DFT results

We ran SCAN on La2SbAs in No. 123 (remark: doubtful: it includes the strain energy of another functional's geometry) and found that its ΔH_mix relative to LaSb (Fm-3m) and LaAs (Fm-3m) is 46.69 meV atom⁻¹.